First-principles data

ordered CdSiAs0.5P1.5 (C2) was studied in GW (G0W0@r2SCAN), where its calculated direct gap E_g^dir equals 2.03 eV, its quasiparticle weight at the valence band maximum equals 0.77, its CBM quasiparticle weight Z equals 0.80, its calculated band gap with SOC equals 2.02 eV and its calculated lowest direct bandgap including spin-orbit interaction equals 2.02 eV.
MgMoTeO6 (magnesium telluromolybdate) (P21212) was studied in r2SCAN+rVV10, where its O 2p orbital occupancy per atom equals 4.9 and its centroid of the occupied O 2p PDOS (E_VBM = 0) equals -2.57 eV.